compound & system & method & remark & initial-state O 1s binding energy relative to the average for oxygen in the defect-free film [eV] & ΔE$_{B}$(O 1s, initial state) with respect to the same site in the defect-free cell [eV] \\
\hline
low-density non-crystalline InGaZnO$_{4}$ (mass density 4.75 g/cm³) & O atom (bonded to 2 In, 1 Ga and 1 Zn; 3.00 Å from the defect) at an O vacancy holding two H (charge 0; as two H on metals; the missing O was bonded to 2 In, 1 Ga and 1 Zn; nearest metals Zn at 2.0 Å, Ga at 2.4 Å, In at 2.5 Å, In at 2.5 Å and Ga at 3.3 Å) & DFT-r2SCAN & not checked against measurements; a learned potential made the glass; with the core hole its sign may differ & 0.05 & 0.09 \\